Calculated properties

a shorted capacitor of tetragonal (P4mm) PbZr0.5Ti0.5O3 (001) between O-ended IrO2(101) electrodes (11 cation planes thick, ending in (Zr,Ti)O2, ordered alloy, rutile IrO2 strained to fit the film, abrupt single-domain model, at the interface that the polarization points away from) was studied in r2SCAN+rVV10 (remark: not checked against measurements; the electrode is strained by up to 5.9%; an electrode reconstructed; the film reconstructed here), where its interfacial Ti–O contact density (Ti in the film, O in the electrode) equals 3.1 per nm², its shortest distance from a film titanium atom to an electrode oxygen atom equals 1.85 Å, its average Ti(film)–O(electrode) contact distance equals 2.08 Å, its interfacial O–Ir contact density (O in the film, Ir in the electrode) equals 8.4 per nm², its shortest distance from a film oxygen atom to an electrode iridium atom equals 1.92 Å and its average O(film)–Ir(electrode) contact distance equals 2.01 Å.